DFT results

At the r2SCAN meta-GGA level, Fe2Rh3Si (P-3m1) shows a cell volume per atom of 13.0 A^3/atom.
At the r2SCAN+rVV10 level, Bi3O4 (#15) shows a ΔEf of -1.23 eV atom⁻¹.